{"compound": "ErOI", "space_group": "#130", "method": "r2SCAN+rVV10", "formation energy from the elements [eV atom⁻¹]": -3.07}
{"compound": "Ti15MoN17Br15", "space_group": "#99", "method": "r²SCAN", "shear modulus [GPa]": 19, "elastic modulus [GPa]": 45}
{"compound": "Re5Al3", "space_group": "P4/nmm", "system": "(001) surface", "method": "r²SCAN", "work function Φ [eV]": 2.71}
{"compound": "SiB2O5", "space_group": "#19", "method": "r²SCAN", "IR intensity of the strongest mode [km/mol per formula unit]": 1345, "summed intensity of all IR-active modes per unit volume [km/mol per Å³]": 98.28, "strongest IR peak intensity normalized to the sum of all IR intensities [%]": 18, "ω_max(Γ) without LO-TO splitting [cm^-1]": 1431}
{"compound": "CdSb2Se2S2", "space_group": "Pnma", "system": "(103) surface", "method": "r2SCAN+D4", "remark": "may be polar", "E_surf [J/m2]": 0.33}
{"compound": "MgZr3N4", "space_group": "#221", "method": "PBEsol", "theoretical band gap [eV]": 0.00}
{"compound": "CaRh2P2", "space_group": "#139", "system": "(105) surface", "method": "r²SCAN", "work function Φ [eV]": 3.54}
{"compound": "NiPdO3", "space_group": "#12", "method": "r2SCAN+DMFT at 600 K with no U on the anions, paramagnetic, at long wavelengths", "zero-frequency electronic refractive index n(0) within DMFT": 3.00}
{"compound": "AgO2", "space_group": "#136", "system": "(111) surface", "method": "r²SCAN", "E_surf [J/m2]": 0.39}
{"compound": "Sr2Ac3N3H4", "space_group": "#139", "method": "r²SCAN", "magnetization M [Bohr magnetons per atom]": 0.00}
{"compound": "HfSi2O3N2", "space_group": "#55", "system": "temperature: 300, grain: 20", "method": "Boltzmann equation in PET-MAD, on a structure that the potential relaxed and DFT didn't", "orientationally averaged κph at T = 300 K from the BTE with MLIP force constants [W/mK]": 24.46, "isotropic average of κl at 300 K in the absence of isotopic disorder (MLFF-based Boltzmann transport calculation) [W/mK]": 24.67, "avg. phonon linewidth/frequency (300 K, BTE, ML potential) [%]": 0.87, "relative coherence contribution to the lattice thermal conductivity at 300 K (BTE, machine-learned potential) [%]": 0.96, "4-phonon scattering normalised by total scattering for heat-transporting modes at 300 K (phonon Boltzmann equation, MLFF) [%]": 5.8, "mean free path above which phonons carry half of the heat at 300 K (Boltzmann transport, machine-learned potential) [nm]": 86.6}
{"compound": "Zr2SnGeTe2", "space_group": "#129", "system": "spin-orbit: if heavy", "method": "the Boltzmann equation for a metal (on r2SCAN's electron-phonon coupling, with PBEsol's spin-orbit correction)", "phonon-limited electrical resistivity at 300 K (r2SCAN, including any spin-orbit correction) [μΩ·cm]": 47.50, "phonon-limited resistivity along the most conductive direction at 300 K [μΩ·cm]": 33.04, "maximum-to-minimum directional resistivity ratio": 11.51, "electron mean free path λ at 300 K (r2SCAN, with any SOC correction) [nm]": 12.2, "electron Drude lifetime τD at T = 300 K from r2SCAN, with spin–orbit correction if any [fs]": 23.5, "r2SCAN square-wire resistivity ρ (w = 8 nm, T = 300 K, any SOC correction included) [μΩ·cm]": 84.0}
{"compound": "Al2GeTe4", "space_group": "#166", "method": "HSE06+D3", "theoretical lowest direct bandgap [eV]": 1.58, "mass density [g/cm³]": 5.12, "formation energy ΔEcp relative to the most competing phases [meV/atom]": 62}
{"compound": "Ra2HfTiO6", "space_group": "#225", "method": "HSE06", "formation energy from the elements [eV atom⁻¹]": -3.22}
{"compound": "Ca6Sn2NH", "space_group": "#225", "system": "temperature: 600, doping: 19", "method": "r2SCAN with spin-orbit coupling", "conductivity mass of electrons (n = 10¹⁹ cm⁻³, T = 600 K) [m_0]": 0.26, "doping-optimized n-type power factor at 600 K for a 10 fs scattering time [μW/(cm K²)]": 12.9, "maximum n-type power factor along the best axis at 600 K (τ = 10 fs) [μW/(cm K²)]": 12.9, "hole inertial (conductivity) effective mass at 600 K for p = 10¹⁹ cm⁻³ [m_0]": 0.48, "peak thermoelectric power factor (PF) for holes at 600 K with a constant relaxation time of 10 fs [μW/(cm K²)]": 39.9, "doping-optimized p-type power factor along the most favorable axis at 600 K for a 10 fs scattering time [μW/(cm K²)]": 39.9}
{"compound": "BaSn2O5", "space_group": "#55", "system": "wavelength: 266, thickness: 1000, diameter: 30, bias: 2, gap: HSE06, bands: semilocal, hole mobility: 0.75", "method": "a device simulation on DFT inputs", "remark": "with an input set by hand", "hole mobility in the photodiode [cm²/Vs]": 0.8}
{"compound": "Pb5Te2", "space_group": "#166", "method": "r²SCAN", "intermediate principal plasma energy normalized to the largest": 1, "flat-surface solar absorptance [%]": 36, "visible light transmission (VLT) at 10 nm film thickness [%]": 14, "plasmonic FOM (−Re ε/Im ε) at 350 nm": 0.99, "optical reflectance for 350 nm light [%]": 64, "350 nm reflectivity contrast between light polarizations [points]": 14}
{"compound": "Ni6Fe3S8", "space_group": "#160", "method": "r²SCAN", "formation energy from the elements [eV atom⁻¹]": -0.47}
{"compound": "RbBiMo2O8", "space_group": "#14", "method": "r²SCAN", "volume per atom [Å³/atom]": 15.5}
{"compound": "ScTiNi2", "space_group": "#123", "method": "r²SCAN", "room-temperature resistivity [μΩ·cm]": 36.7}
{"compound": "In3Al2BiSb4", "space_group": "#160", "method": "a fit to the RPA's screening (on r2SCAN's bands)", "inverse screening length [Å⁻¹]": 1.12}
{"compound": "V3CoBe3B2", "space_group": "P-62m", "method": "r²SCAN", "volume per atom [Å³/atom]": 9.2}
{"compound": "Na2AgCu3O6", "space_group": "C2/m", "method": "r2SCAN+U", "formation energy from the elements [eV atom⁻¹]": -0.91}
{"compound": "half-Heusler ZrPtSn", "method": "TASK", "theoretical TASK band gap indirectness (E_dir − Eg) [eV]": 0.93}